With PBE, we obtain for TaNbV$_2$O$_{10}$ (Pm, no. 6) (+1% strain applied along the [010] axis) a harmonic mean of the directional hole effective masses of 2.552 m_0, an E$_{strain}$ of 0.741 meV atom⁻¹ and a uniaxial tensile stress (negative in compression) of 1.935 GPa.
With PBEsol, we obtain for GaAl$_4$As$_5$ (Imm2, no. 44) a harmonic mean of the directional hole effective masses of 0.203 m_0.
With WC, we obtain for YScAlN$_3$ (P3m1, no. 156) a harmonic mean of the directional hole effective masses of 0.422 m_0.
Calculations on a 2D slab of InSbSeTe$_2$ with PBE yield a harmonic mean of the directional hole effective masses of 0.307 m_0.